Simulation summary

1. the gas-phase dissociative electron attachment e⁻ + FeCpH → FeCp + H⁻: B2GP-PLYP-D3(BJ)//ωB97X-D3(BJ) (remark: not checked against measurements; a ground state's spin is unsure) thermochemical threshold energy at 0 K 2.54 eV
2. methylated amorphous SiO2 (a model of SiOCH), with 2.8 Si-CH3 and 1.4 OH per nm², 3-hexyne adsorbed, 1.45 nm² cell: transition-state theory on HSE06-D3(BJ)//r2SCAN+rVV10 (remark: not checked against measurements; one patch of a glass that a learned potential made; the slab may have a lower form) Arrhenius activation energy of molecular desorption (250 °C) 0.74 eV, log10 of the rate constant of molecular desorption in s⁻¹ (150 °C) 7.8, log10 of the rate constant of molecular desorption in s⁻¹ (250 °C) 9.5, log10 of the rate constant of molecular desorption in s⁻¹ (350 °C) 10.7, log10 of the rate constant of molecular desorption in s⁻¹ (450 °C) 11.4
3. monoclinic hafnia, In substitutional on Hf (InHf), charge 0, spin 1/2, about C1 symmetry, nucleus: Hf with 7 O at 2.03 to 2.27 Å, 4.68 Å from the atom with the most spin: HSE06 (remark: a lower, rearranged state exists) net spin on the atom (in its Voronoi cell) 0.002 electrons, net d spin on the atom (in its PAW sphere) 0.001 electrons
4. amorphous InGaZnO4, O atom (bonded to 2 In and 2 Zn; 3.82 Å from the defect) at an O vacancy holding one H (charge -1; as H on metal; the missing O was bonded to 1 In, 1 Ga and 2 Zn; nearest metals Ga at 2.0 Å, In at 2.1 Å, Zn at 2.3 Å, Zn at 2.4 Å and In at 3.6 Å): r2SCAN (remark: such values missed their lab check; a learned potential made the glass; it may ionize in a larger cell; metals trap two of the electrons, and in HSE06 such forms are almost never as stable as charge +1) quadrupole coupling C_Q of ¹⁷O 2.07 MHz, field-gradient asymmetry η 0.29
5. CH3N(C)CH* → CH3NC* + CH* on Ru(0001): harmonic transition-state theory on RPBE//rev-vdW-DF2 log10 of the forward rate constant in s⁻¹ (200 °C) 9.2, log10 of the forward rate constant in s⁻¹ (300 °C) 9.9, log10 of the forward rate constant in s⁻¹ (400 °C) 10.4, log10 of the backward rate constant in s⁻¹ (300 °C, per site at unit coverages) 1.3
6. aqueous species MoF(OH)4(H2O)⁻, distorted octahedral, triplet: ωB97M-V/SMD//B3LYP-D4 with no outer waters HOMO energy -7.557 eV, LUMO energy (may be a diffuse state) 0.728 eV, continuum solvation energy -360.7 kJ/mol, dipole moment (about the center of mass) 11.29 D
7. H adsorbed on clean Si(100)-p(2×2) with tilted dimers, 8.5 atoms/nm², 1.18 nm² cell: r2SCAN+rVV10 (remark: a rebuilt layer, which a real surface needn't reach; from a provisional projection) mean ICOHP of the intact back bonds to Si before the modification (surface Si bonded to 1 H of the added atoms) -5.59 eV, mean ICOHP of the intact back bonds to Si after the modification (surface Si bonded to 1 H of the added atoms) -5.35 eV
8. amorphous In-Ga-Zn oxide (In:Ga:Zn = 4:2:3), O atom (bonded to 3 In; 3.18 Å from the defect) at an O vacancy holding one H (charge -1; as H on metal; the missing O was bonded to 3 In; nearest metals In at 1.4 Å, In at 2.1 Å, In at 2.3 Å, Zn at 2.9 Å and Zn at 3.3 Å): r2SCAN (remark: not checked against measurements; a learned potential made the glass; it may ionize in a larger cell; metals trap two of the electrons, and in HSE06 such forms are almost never as stable as charge +1; without the cell's charged background, about 0.2 eV higher per unit of positive charge; with the core hole its sign may differ) initial-state O 1s binding-energy shift (relative to its element's mean in the defect-free film) -0.60 eV, initial-state O 1s binding-energy shift (relative to the same atom without the defect) -0.13 eV
9. the reaction TiI* → Ti* + I* on Si-terminated C54-TiSi2(111) precovered with 8.8 Si per nm², 1.36 nm² cell: RPBE//rev-vdW-DF2 (remark: this method puts whole depositions too far uphill) reaction energy (each species adsorbed separately) 0.74 eV
10. L12 AlZr3: optB88-vdW//rev-vdW-DF2 (remark: not checked against measurements) harmonic free energy of formation at 200 °C -0.294 eV/atom, harmonic free energy of formation at 300 °C -0.291 eV/atom, harmonic free energy of formation at 400 °C -0.287 eV/atom
11. substitutional Tl on the Pd site in amorphous Pd78Cu6Si16, mean over sites: PBEsol on r2SCAN geometries (remark: not checked against measurements; a learned potential made the glass) substitution energy (against bulk Tl and bulk Pd) 0.56 eV
12. dissociative attachment process e + CFCl2 → Cl + CFCl⁻ in the gas phase: B2GP-PLYP-D3(BJ)//ωB97X-D3(BJ) (remark: not checked against measurements) thermochemical threshold energy at 0 K 1.46 eV
13. gaseous (CH3)3CNNH2: ωB97M-V//ωB97X-D3(BJ) (remark: not checked against measurements) adiabatic electron affinity 0.02 eV
14. clean Rh(111), etch step ClF3(g) → Cl (on 3 Rh) + 2 F (each on 1 Rh) + F (on 3 Rh) (ClF3 breaking its Cl-F bond), 0.99 nm² cell: r2SCAN+rVV10 (remark: not checked against measurements; r2SCAN+rVV10's magnetism here may be an artefact) reaction energy (from the separated reactants to the product) -8.23 eV
15. LaNiPO (P4/nmm), r2SCAN structure: LAK + Boltzmann transport with a constant mean free path (remark: the same calculation in r2SCAN missed its lab check; so anisotropic that a polycrystal's value can lie far from the mean; numerically unsure, as it hardly conducts in one direction) apparent carrier density from the size of the mean Hall coefficient at 295 K 20.3 ×10²² cm⁻³
16. 0.25 ML O(fcc)/Ir(111)-(2×2), C atom (in CO; bonded to O, and to Ir of the surface; one of 2 alike) of reacted W(CO)6 (split into C4O4W (on Ir and O) and 2 × CO (on Ir)), coverage 0.98 per nm²: r2SCAN ΔSCF on r2SCAN+rVV10 geometries (remark: its lab check passed, but had no case like this; other products may be lower) core-level C 1s binding energy (from the Fermi level, calibrated to one measured line) 286.11 eV
17. m-zirconium dioxide, Co substitutional on Zr (CoZr), net spin 4 μB at charge +1 and 5 μB at charge 0: HISS (remark: the same atoms are lower as another defect; the spin is unsure; the host also self-traps holes; such values missed their lab check) vertical photoionization energy (hole release from charge +1) 2.50 eV
18. gas-phase protolysis Ir(EtCp)(cod) + N2H4 → Ir(NH2NH)(cod) + EtCpH, EtCpH: 1-ethylcyclopentadiene, cod: 1,5-cyclooctadiene: transition-state theory with Eckart tunneling on PW6B95-D3(BJ)//ωB97X-D3(BJ) (remark: the same calculation in ωB97M-V missed its lab check on rates) log10 of the rate constant in cm³ molecule⁻¹ s⁻¹ (100 °C, high-pressure limit) -33.8, log10 of the rate constant in cm³ molecule⁻¹ s⁻¹ (200 °C, high-pressure limit) -29.8, log10 of the rate constant in cm³ molecule⁻¹ s⁻¹ (300 °C, high-pressure limit) -27.1, log10 of the rate constant in cm³ molecule⁻¹ s⁻¹ (400 °C, high-pressure limit) -25.2
19. reaction CH2=NH(g) + e⁻ → H2CN(g) + H⁺(g) + 2e⁻, parent molecule: methanimine: r2SCAN-D4//ωB97X-D3(BJ) thermochemical threshold energy at 0 K 17.10 eV
20. lone Cl ad-atom directly on AlN(10-10), with no layer in between: transition-state theory on HSE06//r2SCAN+rVV10 with r2SCAN+rVV10's prefactor (remark: the same calculation in r2SCAN+rVV10 missed its lab check on barriers) rate per path of hopping in the second easiest direction (25 °C) 1.2e-17 s⁻¹, rate per path of hopping in the second easiest direction (100 °C) 1.1e-11 s⁻¹, rate per path of hopping in the second easiest direction (250 °C) 6.7e-05 s⁻¹, rate per path of hopping in the second easiest direction (400 °C) 0.39 s⁻¹
21. zinc blende cadmium sulphide, As substitutional on S (AsS): DD-RSH-CAM distance from the As atom to its nearest neighbour, Cd (charge 0) 2.58 Å, displacement of the As atom from the lattice site (charge 0) 0.08 Å, distance from the As atom to its nearest neighbour, Cd (charge -1) 2.53 Å, displacement of the As atom from the lattice site (charge -1) 0.01 Å
22. the gas-phase dissociative ionization e⁻ + H2NO → HNO⁺ + H + 2 e⁻: B2GP-PLYP-D3(BJ)//ωB97X-D3(BJ) (remark: not checked against measurements) thermochemical threshold energy at 0 K 12.74 eV
23. gas-phase dissociation Hf(CH2tBu)Cl3 → Hf(CH2tBu)Cl2 + Cl: PBE0-D3(BJ)//ωB97X-D3(BJ) (remark: not checked against measurements) bond dissociation energy at 0 K 5.34 eV
24. gaseous In(allyl)Cl2: PBE0-D3(BJ) dipole moment 3.60 D, HOMO energy -7.37 eV, computed HOMO-LUMO gap 5.38 eV, zero-point energy 189.0 kJ/mol, standard entropy at 298 K 413 J/(mol K), harmonic wavenumber of the strongest infrared band 364 cm-1